First-principles data

| compound | symmetry | case | theory | result |
|---|---|---|---|---|
| AgZnAsS3 | Cc | - | r2SCAN | r²SCAN energy gap without spin-orbit interaction 2.31 eV |
| Na2Hf(PO4)2 | P-3 | - | r2SCAN | atomic volume 13.9 Å³ per atom |
| La4IrPtAu2 | P2/m | - | r2SCAN | elastic constant C44 33.9 GPa; elastic constant C55 33.5 GPa; elastic constant C66 27.4 GPa; elastic constant C15 -11.3 GPa; elastic constant C25 11.2 GPa; elastic constant C35 -0.2 GPa |
| Y3Co8 | Im-3m | - | r2SCAN | Js 0.82 T; spin polarisation P(EF) -28 % |
| Cs2GeCl6 | Fm-3m | - | r²SCAN+rVV10 | mean atoms-in-molecules (AIM) basin volume for Cs 35.0 Å^3; mean atoms-in-molecules (AIM) basin volume for Ge 8.9 Å^3; mean atoms-in-molecules (AIM) basin volume for Cl 30.1 Å^3 |
| RbAg2ReBr8 | P-1 | - | HSE06 | computed Eg^dir 0.40 eV |
| Ba4MgAu3 | Pmm2 | - | r2SCAN | DOS at EF with SOC 0.72 per eV per atom |
| Sc4Ru3Pt | R-3m | - | r2SCAN | DOS at EF with SOC 0.47 per eV per atom; atomisation energy per atom including spin-orbit effects 5.76 eV/atom |
| SrMg5In6 | Cmmm | - | r2SCAN | elastic constant C44 15.5 GPa; elastic constant C55 20.2 GPa; elastic constant C66 23.2 GPa |
| Sr3Ta2O7 | I4/mmm | - | r2SCAN | L* (CIELAB colour) 61; a* value 44; color parameter b* 66; C* 79 |
| CsOsF6 | R-3 | - | r2SCAN | E above hull 0.0 meV/atom; cohesive energy per atom 4.19 eV/atom; theoretical density 5.10 g/cm^3; formation energy per atom including spin-orbit coupling -2.433 eV/atom |
| Mg2ZrIr2 | Cmmm | - | r2SCAN | size of the Zr NMR quadrupolar coupling CQ 5.51 MHz; highest Zr NQR frequency 1.53 MHz |
| Mg2Pd3Sn | Cmmm | - | r2SCAN | shear modulus 36.8 GPa; E 99.7 GPa; Poisson's coefficient ν 0.36; theoretical density 8.17 g/cm^3; B 115 GPa; universal anisotropy 2.6 |
| CaHfIrO6 | P-31c | - | r2SCAN | mean atoms-in-molecules (AIM) basin volume for Ca 12.3 Å^3; mean atoms-in-molecules (AIM) basin volume for Hf 10.1 Å^3; mean atoms-in-molecules (AIM) basin volume for Ir 10.6 Å^3; mean atoms-in-molecules (AIM) basin volume for O 14.5 Å^3 |
| InTaO3 | C2/m | - | r2SCAN | r²SCAN energy gap without spin-orbit interaction 2.03 eV |
| BaSc4O6 | Cmcm | - | r2SCAN | average Bader charge of Ba 1.47 e; average Bader charge of Sc 1.85 e; average Bader charge of O -1.48 e |
| CH10AlFN2O6P2 | Cmcm | - | r²SCAN+rVV10 | size of the Al NMR quadrupolar coupling CQ 8.03 MHz; highest Al NQR frequency 2.39 MHz; Vzz at the C nucleus -0.049 ×10²¹ V/m²; electric field gradient asymmetry η at the carbon nucleus 0.91; Vzz at the P nucleus -2.46 ×10²¹ V/m²; electric field gradient asymmetry η at the phosphorus nucleus 0.67 |
| Tl2CoMnCl6 | P-1 | - | r²SCAN+U | Tl 6s orbital occupancy per atom 2.0; band center ε_6s − E_VBM of occupied Tl states -2.72 eV; Tl 6p orbital occupancy per atom 0.7; Co 3d orbital occupancy per atom 7.2; band center ε_3d − E_VBM of occupied Co states -3.03 eV; Mn 3d orbital occupancy per atom 5.2 |
| ScPtZn3 | Pm-3m | - | r2SCAN | imaginary part of the interband dielectric function at 3 eV 9.5; imaginary part of the interband dielectric function at 5 eV 8.3 |
| YNb2Ir2 | I4/mmm | - | r2SCAN | ρλ along the worst axis 16.0 ×10⁻¹⁶ Ω m² |
| TlCaZrF7 | Cmcm | - | r2SCAN | electron DOS effective mass 2.0 mₑ; effective density of states in the conduction band at 300 K 7.3e+19 cm^-3; splitting between the lowest and second-lowest conduction bands 0.24 eV; effective mass (holes) 6.7 mₑ; DOS effective mass m*_DOS (holes) 7.9 mₑ; effective DOS Nv (T = 300 K) 5.5e+20 cm^-3 |
| Pd6Sn2Se | P-62m | - | r2SCAN | E_f -0.41 eV/atom |
| Ag3PdF6 | P2_1/c | - | r2SCAN | elastic constant C11 73.9 GPa; elastic constant C12 75.6 GPa; elastic constant C13 49.5 GPa; elastic constant C22 98.2 GPa; elastic constant C23 58.8 GPa; elastic constant C33 72.1 GPa |
| RuRhPt6 | P4/mmm | 99Ru Mössbauer spectrum | r2SCAN | Ru isomer shift relative to Ru metal -0.39 mm/s; e²qQ for Ru -0.08 mm/s; Vzz at the Ru nucleus -1.07 ×10²¹ V/m²; electric field gradient asymmetry η at the ruthenium nucleus 0.96 |